Calculated properties

Cu2As (Immm) | HSEsol | computed electronic band gap 0.00 eV
GaVO₄ (Cmcm) | mBJ | computed electronic band gap 3.96 eV
MoFeCoSi (F4̄3m) | DFT (r2SCAN) | computed electronic band gap 0.00 eV
NiAs-type BaO | HSEsol | computed electronic band gap 3.73 eV [experiment: BaO (cubic, Fm-3m): band gap = 3.8 eV (300 K)]
KPtO₆I (P312) | r2SCAN0 | computed electronic band gap 4.88 eV
BaRh₃B₂ (P6/mmm), -1% equibiaxial strain in (0001) | PBEsol+SOC | computed electronic band gap 0.00 eV
Cs3TaSe2Po2 (Fmm2) | hybrid DFT (HSE06) | computed electronic band gap 2.35 eV
ScPt₂Ni (P4/mmm) | DFT-PBEsol | computed electronic band gap 0.00 eV
Mg₂B (P3̄m1) | hybrid DFT (HSE06) | computed electronic band gap 0.00 eV
CaPtSn (P4/nmm) | HSE12s | computed electronic band gap 0.00 eV
Ba₄SiGeS₄Se₄ (Pm), ε = +1.5% along [010], all other strain components zero | r2SCAN+D3(BJ)-ATM | computed electronic band gap 2.61 eV
BaMg₂O₃ (Immm) | WC | computed electronic band gap 3.11 eV
Ti2VC (P63/mmc) | LDA (VWN) | computed electronic band gap 0.00 eV
PbBr₃ (C2/m), +1.12% [100]/[010] shear strain | hybrid DFT (HSE06) | computed electronic band gap 2.83 eV
MgGeBi2 (I-42d) | SG4 | computed electronic band gap 0.00 eV
V₆RhSi (Pm3̄) | MS-B86bl | computed electronic band gap 0.00 eV